{"compound": "alpha-Al2O3", "system": "Si substitutional on Al adjacent to a C substitutional on O, charge -3, C1 symmetry, atom: the defect's C, with 1 Si and 3 Al as neighbours", "method": "r²SCAN", "highest local vibrational mode (LVM) frequency with only this atom allowed to move [cm⁻¹]": 1011, "Einstein wavenumber along the intermediate principal axis (all other atoms fixed) [cm⁻¹]": 873, "single-atom vibrational frequency in the softest direction with all other atoms frozen [cm⁻¹]": 643}
{"compound": "4H-SiC", "space_group": "P63mc", "system": "Cl on C's site next to interstitial N, 4H polytype, charge -1, Cs symmetry, atom: the defect's N, with 3 Si and 1 Cl as neighbours", "method": "HSE06 at r2SCAN's lattice", "remark": "further local modes may be missing", "highest local vibrational mode (LVM) frequency with only this atom allowed to move [cm⁻¹]": 735}
{"compound": "β-Si3N4", "space_group": "P63/m", "system": "N vacancy defect adjacent to a C substitutional on Si, charge +1, Cs symmetry, atom: the defect's C, with 3 N as neighbours", "method": "r²SCAN", "highest local vibrational mode (LVM) frequency with only this atom allowed to move [cm⁻¹]": 1098, "Einstein wavenumber along the intermediate principal axis (all other atoms fixed) [cm⁻¹]": 1031, "single-atom vibrational frequency in the softest direction with all other atoms frozen [cm⁻¹]": 674}
{"compound": "diamond cubic Si", "space_group": "Fd-3m", "system": "Mg on Si's site, charge +1, Td symmetry, atom: the defect's Mg, with 4 Si as neighbours", "method": "RPBE at r2SCAN's lattice", "Einstein frequency along the stiffest axis (all other atoms fixed, 64-site supercell, single k-point) [cm⁻¹]": 253}